Simulation summary

Mo adatom on free-standing 1L 1H-WS2 with one top-face S atom exchanged for O, at the transition state for passing through | r2SCAN+rVV10 | height above the mid-plane of the sheet 0.29 angstrom | atoms-in-molecules (AIM) charge on Mo 1.07 e | Hirshfeld spin moment of Mo 0.22 Bohr magnetons | total magnetic moment 0 Bohr magnetons | shortest Mo–O distance d_min 2.14 angstrom | shortest Mo–S distance d_min 2.32 angstrom
MoCp adsorbed on Si-terminated Mo5Si3(110) | rev-vdW-DF2 | net Bader charge of the adsorbate 0.24 e | ΔΦ_ads at an area of 1.01 nm² per adsorbate -0.55 eV | top harmonic vibrational frequency of the adsorbed species 3160 cm-1